DFT results

formula	space group	case	method	cell volume per atom [Å^3/atom]
Nb-Ir compound Nb<sub>5</sub>Ir<sub>7</sub>	Pmm2	at 4 gigapascals	r²SCAN	15.4